DFT results

r2SCAN + T-matrix and Boltzmann transport predicts that Ir on C's site in 3C-SiC (F-43m) (charge +1, no free-carrier scattering, 1e20 defects/cm³) (remark: this method missed its lab check on dopants that give free carriers; the defect's scattering is probably a little low) has an average phonon-defect scattering rate at 2 THz of 10 ns⁻¹, an average phonon-defect scattering rate at 3 THz of 1200 ns⁻¹, an average phonon-defect scattering rate at 4 THz of 61 ns⁻¹, an average phonon-defect scattering rate at 6 THz of 40 ns⁻¹, an average phonon-defect scattering rate at 8 THz of 100 ns⁻¹ and an average phonon-defect scattering rate at 12 THz of 110 ns⁻¹.